- elemental silicon-I, V_Si–O_i, charge -1, spin 1/2, about C2v symmetry, nucleus: Si with 4 Si at 2.36 to 2.37 Å, 6.08 Å from the atom with the most spin, mean of 2 alike: HSE06 hybrid DFT (remark: the isotropic part lacks core polarization) ²⁹Si A-tensor principal component of least magnitude -10.1 MHz, ²⁹Si hyperfine parameter A_2 (principal values ordered by magnitude) -10.4 MHz, largest-magnitude principal value of the ²⁹Si hyperfine tensor -15.4 MHz
- β-trisilicon tetranitride, Fe_Si, charge -2, spin 2, about Cs symmetry, nucleus: Si with 4 N at 1.65 to 1.76 Å, 3.02 Å from the atom with the most spin, mean of 2 alike: HSE06 hybrid DFT (remark: the isotropic part lacks core polarization) ²⁹Si A-tensor principal component of least magnitude -0.65 MHz, ²⁹Si hyperfine parameter A_2 (principal values ordered by magnitude) -0.81 MHz, largest-magnitude principal value of the ²⁹Si hyperfine tensor -2.46 MHz
- 4H-carborundum (P63mc), As_Si–N_i, 4H polytype, charge +1, spin 1/2, on the quasi-cubic site of Si, about C1 symmetry, nucleus: Si with 1 N at 1.72 Å and 3 C at 1.84 to 1.91 Å, 2.52 Å from the atom with the most spin, mean of 2 alike: HSE06 hybrid DFT (remark: the isotropic part lacks core polarization) ²⁹Si A-tensor principal component of least magnitude -66.5 MHz, ²⁹Si hyperfine parameter A_2 (principal values ordered by magnitude) -67.3 MHz, largest-magnitude principal value of the ²⁹Si hyperfine tensor -82.3 MHz
- α-quartz silicon(IV) oxide, Zn_Si, charge -1, spin 1/2, about C2 symmetry, nucleus: Si with 4 O at 1.59 to 1.63 Å, 1.59 Å from the atom with the most spin, mean of 2 alike: HSE06 hybrid DFT (remark: the isotropic part lacks core polarization) ²⁹Si A-tensor principal component of least magnitude 6.66 MHz, ²⁹Si hyperfine parameter A_2 (principal values ordered by magnitude) 8.61 MHz, largest-magnitude principal value of the ²⁹Si hyperfine tensor 9.11 MHz